{"formula": "InGaZnO₄", "sg": "P2/m", "case": "complex of F substituting for O and a F interstitial, Ga and Zn ordered in rows, charge 0, on the O site with 2 Ga at 1.89 to 1.90 Å and 2 Zn at 1.99 to 2.34 Å, atom: Ga with 4 O at 1.89 to 2.11 Å and 2 F at 1.90 to 1.98 Å, 1.9 Å from the defect", "xc": "r2SCAN ΔSCF", "remark": "such values missed their lab check, which had only other elements", "Ga 2p core-level shift relative to the perfect crystal [eV]": 0.00, "initial-state component of the gallium 2p XPS chemical shift, referenced to the defect-free host [eV]": -0.17, "final-state contribution to the Ga 2p core-level shift relative to the perfect crystal [eV]": 0.17}
{"formula": "am-SiO₂ with a surface concentration of 4.1 Si-CH₃ moieties per nm²", "case": "O atom (in C11H20O2; bonded to H and C; donating an H bond to O) of reacted 2,2,6,6-tetramethyl-3,5-heptanedione (enol) (turned into C12H23O2 (with CH3 from the slab, on Si)), coverage 0.34 per nm²", "xc": "r2SCAN on r2SCAN+rVV10 geometries", "remark": "one small patch, and a learned potential made the glass; other products may be lower", "atoms-in-molecules (AIM) charge on O in the ground state [e]": -1.27, "Bader charge on core-ionised O, counting the hole's positive charge [e]": -0.80, "gain in QTAIM electron population of the adsorbate due to the core hole (exaggerates the charge transfer)": 0.15}